Simulation summary

Formula & Symmetry & Case & Functional & Remark & Result \\
\hline
rhombohedral PtCoO2(11-20)/hexagonal GaN(10-10) interface, coincidence cell 3 & - & - & r2SCAN+rVV10 & - & closest atomic contact across the interface 1.87 Å; interface dipole -0.268 eV \\
P63/mmc WSe2(0001) on Fm-3m RbBr(100) & - & - & r2SCAN+rVV10 with HSE06 band edges & - & hole barrier from WSe2 into RbBr 1.39 eV; electron barrier from RbBr into WSe2 -2.56 eV \\
tetragonal MgF2(100)/tetragonal XeF2(110) interface & - & - & r2SCAN+rVV10 & - & work of separation 0.313 J m-2; closest atomic contact across the interface 2.11 Å; interface dipole 1.62 eV \\
Fd-3m YNi2(111) on P-3m1 CaMg2As2(0001) & - & - & r2SCAN+rVV10 with HSE06 band edges & this method failed a lab check: a barrier's change between two metals on one substrate & Ec − EF at the interface 0.367 eV; EF − Ev at the interface 1.48 eV \\
cubic CdS(110)/hexagonal MoSe2(0001) interface & - & - & r2SCAN+rVV10 & - & work of separation 0.269 J m-2; closest atomic contact across the interface 3.37 Å; interface dipole 0.219 eV \\
IrGe contact on InGaAs2(001) & - & - & r2SCAN with HSE06 band edges & this method failed a lab check: a barrier's change between two contacts on one III–V crystal; this method failed a lab check: a barrier's change between two nitrides or other such compounds on Si or Ge & Ec − EF at the interface 0.104 eV; EF − Ev at the interface 0.415 eV \\
hexagonal TaB2(10-12)/cubic CdF2(110) interface, coincidence cell 2 & - & - & r2SCAN+rVV10 & this method failed a lab check: work of separation & work of separation 2.15 J m-2 \\
La(111) on Nb2C(0001) (anti-CdI2 structure) & - & - & r2SCAN+rVV10 & - & work of separation 2.87 J m-2; interfacial work of adhesion (bounded above by 2γ of the metal) 1.70 J m-2; contact angle 0 deg; interfacial separation 2.76 Å \\
F-43m AlAs(110) on Fm-3m PbS(100) & - & - & r2SCAN+rVV10 & - & work of separation 0.488 J m-2; closest atomic contact across the interface 2.35 Å; interface dipole 1.22 eV \\
hexagonal Cd(0001)/cubic Y2O3(110) interface & - & - & r2SCAN+rVV10 & this method failed a lab check: work of separation & work of separation 0.747 J m-2 \\
Ir5Zn2GaAl2 & P4/mmm & - & PBEsol & - & magnetic moment per atom 0.00 μ_B/atom \\
PbHg3CdZn4Sn3O16 & P1 & (001) surface & r2SCAN & may be polar & surface energy σ 1.01 J m-2 \\